## InGaAlP<sub>3</sub> (space group P3m1), ε<sub>biax</sub> = -2% in the (0001) plane
TASK results
hole mass (harmonic mean over directions): 0.318 m_e

## RhCuAl<sub>4</sub> (space group P4/mmm)
SevenNet-l3i5 (machine-learned potential) results
volume: 16.9 Å³/atom

## SrZn2Ge2 (space group I4/mmm)
optB88-vdW results
formation energy: -0.37 eV/atom

## AgCuIn (space group Imma)
r2SCAN+rVV10 results
density of states within about 0.2 eV of the Fermi level: 0.260 states/eV per atom

## ferroelectric LiTaO3 (space group R3c), +1% biaxial strain in the (0001) plane
PBE results
calculated smallest direct gap: 3.698 eV
measured: unstrained LiTaO3 (R3c): smallest direct gap 4.9 eV (298 K)

## TlGaBi<sub>2</sub> (space group P4/mmm)
r²SCAN results
density of states within about 0.2 eV of the Fermi level: 0.485 states/eV per atom

## alpha-CuInSe<sub>2</sub>, +3% strain applied along the [110] axis
PBE results
mean transverse strain: -0.936 %

## W2Mo2S5Se3 (space group P3m1), +3.6% biaxial strain in the (0001) plane
rVV10 results
volume: 20.6 Å³/atom

## ThCo<sub>3</sub> (space group R-3m), ε<sub>biax</sub> = +0.5% in the (0001) plane
PBEsol results
volume: 14.2 Å³/atom

## In<sub>3</sub>PSb<sub>2</sub> (space group I4/mmm), +1.6% [100] uniaxial strain, lateral dimensions fixed
revPBE results
density of states within about 0.2 eV of the Fermi level: 0.602 states/eV per atom

## ordered Ge<sub>0.5</sub>Si<sub>0.5</sub>O<sub>2</sub> (space group Pc), +0.5% strain applied along the [010] axis
PBEsol results
longest distance from O to its first shell of neighbours: 1.756 Å
mean transverse strain: -0.056 %

## Nb3WMo3 (space group R3m)
PBEsol results
volume: 16.7 Å³/atom

## Cd<sub>2</sub>AsCl (space group R3m)
PBE+D3(BJ) results
shear modulus (Hill average): 6.76 GPa
Young's modulus (Hill average): 18.87 GPa
elastic constant C11: 59.65 GPa
elastic constant C12: 45.69 GPa
elastic constant C13: 15.22 GPa
elastic constant C33: 32.73 GPa

## Sc2Ge2Te5 (space group P-3m1), at 8 GPa
PBE results
remark: doubtful: the gap is so narrow that the bands may be crossed or inverted
calculated band gap: 0.04 eV

## MnNi4 (space group R-3m)
PBEsol results
density: 9.321 g/cm³
mean distance to the nearest neighbour: 2.433 Å
lattice constant a: 2.438 Å
lattice constant c: 30.08 Å
mean distance from the Ni site to its 12 nearest neighbours: 2.447 Å

## NaCsNbSe<sub>2</sub> (space group P3m1)
PBE results
volume: 29.9 Å³/atom

## Li<sub>2</sub>SbNbO<sub>6</sub> (space group R-3)
PET-OMat-S (machine-learned potential) results
elastic constant C44: 98.56 GPa
Poisson's ratio (Hill average): 0.231
longitudinal speed of sound in a polycrystal: 7.290 km/s
transverse speed of sound in a polycrystal: 4.313 km/s
elastic Debye temperature: 641.5 K

## wurtzite GaN (space group P63mc), -1.2% biaxial strain in the (11-20) plane
GW (G0W0 from PBE) results
calculated smallest direct gap: 2.871 eV
measured: unstrained GaN (P63mc): band gap 3.4 eV (bulk)

## Hf<sub>3</sub>NbO<sub>8</sub> (space group Pmm2), -0.75% strain applied along the [001] axis
PET-OMAD-S (machine-learned potential) results
energy relative to the unstrained cell: 0.563 meV/atom
uniaxial stress, positive in tension: -2.338 GPa

## rock-salt BaS (space group Fm-3m), +2% uniaxial strain along [110]
B3LYP results
calculated band gap: 3.57 eV
measured: unstrained BaS (rock salt, Fm-3m): band gap 3.8 eV

## ordered Cd<sub>0.25</sub>Zn<sub>0.75</sub>Se (space group Pmm2), ε<sub>biax</sub> = +1.2% in the (100) plane
PBE+D3 results
mean electron effective mass: 0.07 m_e

## Ca<sub>5</sub>ZnO<sub>6</sub> (space group P-6m2)
r²SCAN results
mean electron effective mass: 0.49 m_e

## Sb<sub>2</sub>Sr<sub>2</sub>CdFe<sub>2</sub>O<sub>8</sub> (space group I4/mmm)
optB88-vdW results
remark: doubtful: the average over energy may be far from the value at the Fermi level itself, and can even change the other way
density of states within about 0.4 eV of the Fermi level: 0.335 states/eV per atom
spin polarisation near the Fermi level: -53.10 %

## MgIn<sub>3</sub> (space group P4/mmm), input structure: Cmmm, No. 65
PBE results
density: 5.968 g/cm³
mean distance to the nearest neighbour: 3.231 Å
lattice constant a: 3.357 Å
lattice constant c: 9.107 Å
shortest distance from In to another atom: 3.189 Å